Calculated properties

formula & symmetry & system & functional & result \\
\hline
hexagonal CoNi$_6$Ga & No. 187 & - & r²SCAN & density 9.21 g/cm³; energy above competing phases 25 meV/atom; cohesive energy 4.56 eV/atom; states at Fermi level 0.77 per eV per atom \\
trigonal Cu$_{20}$Zn$_3$Be$_7$O$_{40}$ & No. 156 & - & r²SCAN & density 5.58 g/cm³; energy above competing phases 71 meV/atom; cohesive energy 4.30 eV/atom \\
orthorhombic Zr$_2$CuSi & No. 59 & - & r²SCAN & density 6.36 g/cm³; energy above competing phases 41 meV/atom; cohesive energy 5.60 eV/atom; states at Fermi level 0.63 per eV per atom \\
orthorhombic Ru$_2$InSb$_5$ & No. 31 & - & r²SCAN+rVV10 & density 8.20 g/cm³; energy above competing phases 142 meV/atom; cohesive energy 3.88 eV/atom; states at Fermi level 0.23 per eV per atom \\
monoclinic PtAu$_2$ZrO$_5$ & No. 6 & - & r²SCAN & density 10.60 g/cm³; energy above competing phases 88 meV/atom; cohesive energy 5.00 eV/atom; states at Fermi level 0.10 per eV per atom \\
triclinic Mg$_2$HfGeO$_6$ & No. 2 & ISPIN = 1 & r²SCAN & density 5.62 g/cm³; cohesive energy 5.93 eV/atom \\
triclinic Sc$_{16}$O$_{23}$(O$_2$) & No. 1 & ISPIN = 1 & r²SCAN & density 3.85 g/cm³; cohesive energy 7.04 eV/atom \\
Ba3YN3 & P21/c & - & r²SCAN & density 5.43 g/cm³; energy above competing phases 111 meV/atom; cohesive energy 4.41 eV/atom \\
Co3ZnGa3 & Pmma & - & r²SCAN & density 8.28 g/cm³; energy above competing phases 24 meV/atom; cohesive energy 3.60 eV/atom; states at Fermi level 0.26 per eV per atom \\
AgAlTi2O6 & C2/m & - & r²SCAN & density 4.34 g/cm³; energy above competing phases 107 meV/atom; cohesive energy 6.05 eV/atom \\
orthorhombic W$_2$NiC$_2$ & No. 25 & - & r²SCAN & density 14.30 g/cm³; energy above competing phases 39 meV/atom; cohesive energy 7.27 eV/atom; states at Fermi level 0.34 per eV per atom \\
orthorhombic GeC & No. 51 & - & r²SCAN+rVV10 & density 4.20 g/cm³; energy above competing phases 59 meV/atom; cohesive energy 5.83 eV/atom; states at Fermi level 0.01 per eV per atom \\
monoclinic Cs$_3$LaBi$_2$Se$_6$ & No. 12 & - & r²SCAN+rVV10 & density 5.77 g/cm³; energy above competing phases 0 meV/atom; cohesive energy 3.64 eV/atom \\
trigonal ScWRe$_2$C$_3$ & No. 156 & - & r²SCAN & density 13.48 g/cm³; energy above competing phases 80 meV/atom; cohesive energy 7.32 eV/atom; states at Fermi level 0.19 per eV per atom \\
monoclinic TiWS$_4$ & No. 3 & - & r²SCAN+rVV10 & density 5.08 g/cm³; energy above competing phases 46 meV/atom; cohesive energy 5.44 eV/atom; states at Fermi level 0.10 per eV per atom \\
rhombohedral CuW$_2$O$_6$ & No. 155 & - & r²SCAN & density 8.43 g/cm³; energy above competing phases 120 meV/atom; cohesive energy 6.03 eV/atom; states at Fermi level 0.20 per eV per atom \\
orthorhombic Hf$_2$VAu & No. 51 & - & r²SCAN & density 13.12 g/cm³; energy above competing phases 143 meV/atom; cohesive energy 5.41 eV/atom; states at Fermi level 0.58 per eV per atom \\
tetragonal Cs$_3$AgTe & No. 129 & - & r²SCAN & density 3.92 g/cm³; cohesive energy 2.12 eV/atom \\
monoclinic Ba$_3$Y$_2$P$_4$ & No. 12 & - & r²SCAN & density 4.37 g/cm³; energy above competing phases 93 meV/atom; cohesive energy 4.53 eV/atom; states at Fermi level 0.04 per eV per atom \\
Lu2Fe4GeSiC2 & Amm2 & - & r²SCAN & density 8.68 g/cm³; energy above competing phases 10 meV/atom; cohesive energy 5.51 eV/atom; states at Fermi level 0.18 per eV per atom \\
Al6O8(O2) & C2/m & - & r²SCAN & density 3.59 g/cm³; energy above competing phases 69 meV/atom; cohesive energy 6.16 eV/atom \\
triclinic GaAl$_2$MoTe$_6$ & No. 1 & - & r²SCAN+rVV10 & density 5.40 g/cm³; energy above competing phases 41 meV/atom; cohesive energy 3.55 eV/atom \\
triclinic Cu$_2$SnTaTe$_5$ & No. 2 & - & r²SCAN+rVV10 & density 6.84 g/cm³; energy above competing phases 56 meV/atom; cohesive energy 3.86 eV/atom; states at Fermi level 0.21 per eV per atom \\
CuHf2O5 & Pnma & - & r²SCAN & density 8.38 g/cm³; energy above competing phases 122 meV/atom; cohesive energy 6.77 eV/atom \\
trigonal La$_7$B & No. 162 & - & r²SCAN & density 5.97 g/cm³; cohesive energy 4.29 eV/atom; states at Fermi level 0.85 per eV per atom \\
tetragonal K$_4$MnGa$_3$O$_8$(OH)$_4$ & No. 81 & - & r²SCAN & density 3.04 g/cm³; energy above competing phases 53 meV/atom; cohesive energy 4.07 eV/atom \\
triclinic BaMo$_2$O$_7$ & No. 2 & - & r²SCAN & density 4.74 g/cm³; energy above competing phases 35 meV/atom; cohesive energy 5.77 eV/atom \\
rhombohedral MgMo$_2$N$_4$ & No. 166 & - & r²SCAN & density 6.76 g/cm³; energy above competing phases 11 meV/atom; cohesive energy 5.38 eV/atom \\
Ba2SnMo2N4 & I4/mmm & - & r²SCAN & density 6.42 g/cm³; energy above competing phases 238 meV/atom; cohesive energy 4.78 eV/atom; states at Fermi level 0.37 per eV per atom \\
orthorhombic SrInRuO$_5$ & No. 33 & - & r²SCAN & density 6.26 g/cm³; energy above competing phases 47 meV/atom; cohesive energy 4.98 eV/atom \\
tetragonal Li$_2$AgSiO$_4$ & No. 84 & - & r²SCAN & density 4.06 g/cm³; energy above competing phases 66 meV/atom; cohesive energy 4.78 eV/atom \\
tetragonal MgBeSi$_2$N$_4$ & No. 82 & - & r²SCAN+rVV10 & density 3.21 g/cm³; energy above competing phases 93 meV/atom; cohesive energy 5.66 eV/atom \\